Simulation summary

- NaYF₄ (sodium yttrium tetrafluoride), thin (112̄0)-oriented layer, about 8 Å thick ({110} on the underlying cubic axes): HSEsol E_vac − E_VBM 9.02 eV
- Hf2ZrSe6 (P-31m), sheet, 1 layer: r²SCAN+D3(BJ)-ATM E_vac − E_VBM 5.93 eV
- Ge₂Sn(112̄0) slab (P3̄m1, #164), 4.3 Å film, hydrogen-capped: DFT (PBE) E_vac − E_VBM 4.94 eV
- In₂Si₂O₇ (indium pyrosilicate) (C2/m, #12), (110) surface plane, 15.6 Å film: PBE0@PBE E_vac − E_VBM 9.06 eV
- YSeH(112̄0) slab (P6̄m2, #187), 7.6 Å film: LAK E_vac − E_VBM 5.29 eV
- corundum-type In2O3 (R-3c), (0001) surface, 9.7 Å film: HSE06@PBE E_vac − E_VBM 7.48 eV; vs experiment: In2O3 (Ia-3): ionisation energy 8.15 eV
- ZrPtS₂Se₂ (Pm, #6), nanosheet, 4 layers: DFT (PBE) (remark: doubtful) E_vac − E_VBM 5.12 eV
- SiSe₂ (silicon(IV) selenide) (I4̄2d, #122), (110) surface plane, 12.1 Å film: DFT (PBE) E_vac − E_VBM 6.18 eV